Computed values

| Crystal | Case | Theory | Remark | Result |
|---|---|---|---|---|
| unpassivated Ru(0001) surface | reaction Ni(CO)4 → Ni(CO)3* + CO* (dissociative adsorption), 1.01 nm² slab cell | rev-vdW-DF2//r2SCAN+rVV10 | not checked against measurements; other bonds change too | energy of the product relative to the separated reactants -3.74 eV |
| wurtzite Al0.75Sc0.25N with As on 8.33% of the anion sites | stress-free, one quasi-random Al36Sc12N44As4 cell | DFT (PBEsol) | - | stiffened longitudinal acoustic velocity along c 8.60 km/s |
| dissociative (e,2e) reaction of gas-phase AsHI leading to neutral AsI and the H⁺ ion | - | CCSD(T)//ωB97X-D3(BJ) | not checked against measurements | thermochemical threshold at 0 K 16.32 eV |
| bare Mo(110) slab | full inhibitor layer of ethanol (bound by EtOH → C2H5O* + ½ H2), A = 1.54 nm², θ = 5.9 molecules nm⁻² | r2SCAN+rVV10 | - | Φ 2.32 eV |